compound  symmetry  case  theory  calculated energy gap [eV]  experiment
uranium diantimonide (USb2)  P4/nmm  +1.5% uniaxial deformation along [110], cell otherwise fixed  HSE06  0.00  unstrained USb2 (P4/nmm): band gap 0 eV (a metal, no gap)
ordered PbS0.25Te0.75  R-3m  -3% (0001) biaxial strain  SCAN  0.16  -
Al5Pt3  C2/m  -  r2SCAN  0.00  -
In2Cu2Rh4BC  I4/mmm  -  WC  0.00  -
Ge5S2SeTe2  I4mm  -  GW (G₀W₀@r²SCAN)  0.51  -
TaMnO4  P2/c  -  PBEsol  0.00  -
Ti2SiGeO8  I-4m2  at the lattice parameters of Hf2SiGeO8  DSH  4.70  -
lithium metaarsenite (LiAsO2)  P4/nmm  -  DD-RSH-CAM  1.85  -
PdZn2PtLa4  Pmm2  -  OFR2  0.00  -
CuPt6Sb  I4/mmm  -  r²SCAN+SOC  0.00  -
Cu3Se2  R32  at the lattice parameters of Pd3Se2  HSE06  0.00  -
Al2Ag2SeS3  C2  -  LDA+SOC  1.50  -
Al3GaBSb5  R3m  -  r2SCAN  0.00  -
In2PdLaSi  I4mm  sheared by +3.6% between the [001] and [100] axes  PBEsol  0.00  -
Pb2BiInS5  Cmc21  -  r2SCAN  1.67  -
AlGa3TeSe3  P3m1  +1.5% (0001) biaxial strain  HSE06+D3  1.08  -
SnGe3Se3Te  Pm  +2.4% (001) biaxial strain  PBE0@PBE  1.80  -
hexagonal nickel(II) selenide  P63/mmc  -  WC  0.00  -
Co3Pd2Pt3  P3m1  -  HSE03  0.00  -
sodium potassium niobate (KNaNb2O6)  Amm2  -  HSE06  3.56  -
AuPd  R-3m  +3% (11-20) biaxial strain  PBEsol  0.00  -
CoNi5  P4/mmm  +0.5% biaxial strain in the (001) plane  PBEsol+DMFT  0.00  -
C2N4O4S3  C2/c  -1% (001) biaxial strain  r²SCAN+rVV10  1.85  -
Be4Mg3S3Te4  R3m  -  HSE06  1.93  -